Computed values

argutite (GeO2), W substituting for Ge (W_Ge), charge +1, spin 1/2, about D2h symmetry; DD-PBE0 on HSE06 geometries; net unpaired spin on all germanium atoms combined 0.07 electrons; net unpaired spin on all oxygen atoms combined 0.18 electrons; net unpaired spin on all tungsten atoms combined 0.75 electrons
Ge, N-vacancy complex (N_Ge–V_Ge), S = 1/2 center of roughly Cs symmetry in charge state -2, lattice constants from experiment; DD-PBE0 on HSE06 geometries (remark: probably depends on the cell's size; sensitive to the k-mesh); net unpaired spin on all germanium atoms combined 0.99 electrons; net unpaired spin on all nitrogen atoms combined 0.01 electrons